DFT results

Compound  Symmetry  Case  Theory  Energy relative to the unstrained cell [meV/atom]  Mean in-plane stress, positive in tension [GPa]
AgW3  #10  +1% biaxial strain in the (010) plane  EAM (force field)  4.616  4.384
geversite (platinum diantimonide)  -  +3% biaxial strain in the (001) plane, other dimensions held  PET-OMat-S (machine-learned potential)  29.67  6.209